DFT results

Zr4CN in Cmmm, No. 65 / HSE06 / density of states within about 0.2 eV of the Fermi level 0.427 states/eV per atom